Computed values

compound & symmetry & method & diffusion Monte Carlo correction to the cohesive energy [eV atom⁻¹] \\
\hline
hexagonal BaAl(BO$_3$)F$_2$ & P$\bar{6}$2c & diffusion Monte Carlo on cohesion (with LDA's fixed nodes, against r2SCAN) & -0.05 \\
monoclinic CaAl$_2$O$_4$ & P2$_1$/c & diffusion Monte Carlo on cohesion (with LDA's fixed nodes, against r2SCAN) & -0.04 \\
monoclinic KSbS$_2$ & C2/c & diffusion Monte Carlo on cohesion (with LDA's fixed nodes, against r2SCAN) & -0.01 \\
BaSr2MgSi2O8 & P-3m1 & diffusion Monte Carlo on cohesion (with LDA's fixed nodes, against r2SCAN) & -0.04 \\